First-principles data

When substitutional Ge on the In site in GaInZnO$_{4}$ (space group R3m, no. 160) (ordered structure, +1 charge state) is calculated with PBEsol (partly with r²SCAN force constants) + T-matrix (remark: not checked against measurements; the defect's scattering is probably a little low; a charged defect's resonance can depend on the cell's size; the real, disordered material conducts heat much less well), the lowest resonant phonon-scattering frequency, sharp or broad, from the scattering phase shifts is 2.5 THz.
We ran PBEsol (partly with r²SCAN force constants) + T-matrix on the Si interstitial in c-BN (defect charge of +2) (remark: not checked against measurements; the defect's scattering is probably a little low; a charged defect's resonance can depend on the cell's size; from a small supercell, whose images affect the defect strongly) and found that its lowest resonant phonon-scattering frequency, sharp or broad, from the scattering phase shifts is 4.8 THz.